With r²SCAN, we obtain for Fe4Pd2Pt3 in Fmm2 a calculated band gap of 0.00 eV. Calculations on the (110) facet of CoCu8 in I4/mmm, tetragonal (10.6 Å thick film) with HSE yield a calculated band gap of 0.00 eV. With TM, we obtain for MnWFeB2 in Cmmm, orthorhombic a calculated band gap of 0.00 eV. Calculations on YbPd2Pt in P4/mmm with HSE12s yield a calculated band gap of 0.00 eV. Calculations on the (110) facet of AgIn8 in I4/mmm, tetragonal (13.9 Å thick film) with HSE yield a calculated band gap of 0.00 eV. With HISS, we obtain for the (11-20) facet of SrCaAg2As2 in P-3m1, trigonal (4.5 Å thick film) a calculated band gap of 1.01 eV. Calculations on FeCoSn2 in P4/mmm with r²SCAN yield a calculated band gap of 0.00 eV. With TASK, we obtain for a thin film exposing the (010) face of ordered Cd0.8Zn0.2S (around 10 Å thick, {110} surface in the parent cubic setting) a calculated band gap of 3.05 eV. With DFT-LDA, we obtain for CoTeS in P3m1, trigonal a calculated band gap of 0.00 eV. With HSE, we obtain for the (001) facet of IrNi2 in I4/mmm, tetragonal (10.3 Å thick film) a calculated band gap of 0.00 eV. Calculations on BaSr2FeSn2O9 in P-3m1, trigonal with PBEsol+SOC yield a calculated band gap of 0.00 eV. Calculations on the (110) facet of Cu2HfSe2Te in C2/m, monoclinic (11.5 Å thick film) with optB88-vdW yield a calculated band gap of 0.97 eV. With HISS, we obtain for the (001) facet of PtGaS in P21, monoclinic (8.4 Å thick film) a calculated band gap of 0.00 eV. In experiments on Ta2O5 (phase not stated), the band gap is 4.2 eV (300 K). Calculations on tantala in C2/m, monoclinic with RS-DDH yield a calculated band gap of 5.61 eV. With TM, we obtain for the (110) facet of YScAuAg in P4mm, tetragonal (9.7 Å thick film) a calculated band gap of 0.00 eV. With r²SCAN-L, we obtain for YbPd2 in Fd-3m (remark: 4f levels left out) a calculated band gap of 0.00 eV.